DFT results

Calculations on an O vacancy near the interface of amorphous Al2O3 on the (001) surface of bixbyite In2O3 (5.2 Å into the a-Al2O3 from interface 1) with r2SCAN (remark: one site in one model; one charge is only metastable; the defect moves or rebonds away from this site; a lower structure may be missing; the same calculation in HSE06 missed its lab check) yield a transition level above valence band of bixbyite In2O3 (+2/0) of 3.88 eV.